Computed values

Task: estimate the HSE06 (relaxed in HSE06) result for oxygen vacancy (V_O) in amorphous indium gallium zinc oxide with In:Ga:Zn = 1:1:2 (162-atom model no. 8) (remark: a learned potential made the glass; not checked against measurements; the RPA puts such levels lower in energy).
Answer: EC − ε(+2/0) with each charge state at its lowest-energy site -0.03 eV

Task: estimate the r2SCAN+rVV10 result for a proton bound to O at the head-to-tail 90° domain wall on (011) in polar orthorhombic (Pca21) HfO2 (a twin that exchanges b and c, by the operation (a,c,b), charge +1, defect at (0.25, 0.75, 0.75) of the non-polar parent's cell, 3-fold O site, one defect per 74 Å² of wall, wall moving with oxygen staying in its cation tetrahedron) (remark: not checked against measurements).
Answer: activation energy for motion of an equal area of pristine domain wall 0.069 eV